Formula & Case & Theory & Remark & Segregation energy at the most stable site, relative to the most stable site in bulk Mo (negative = bound) [eV] \\
\hline
H at the (221)[1$\bar{1}$0] Σ9 STGB of bcc Mo & 1.12 solutes per nm² of boundary & RPBE & the same calculation in r2SCAN missed its lab check & -0.84 \\